Simulation summary

When the Cl-transfer step from adsorbed Zn(C₂H₅)Cl to the Mo(110) surface, Zn(C₂H₅)Cl* → Zn(C₂H₅)* + Cl* is calculated with optB88-vdW//rev-vdW-DF2 (remark: the same calculation in rev-vdW-DF2 missed its lab check; no saddle, as the path falls straight to the products; a reactant or product has no intact minimum), the highest energy on the proposed pathway, relative to the vapour-phase reactant is -1.65 eV.